compound, case, functional, remark, nearest-neighbor distance of Rh [Å]
isolated Rh atom dissolved in a-SiOₓ of composition x = 1.5, "q = +2, ensemble mean over amorphous models, lowest-energy site in each", DFT (r2SCAN), this method missed its lab check; the glass is a bond-switching model; charge or spin leaves the guest in some cells, 2.20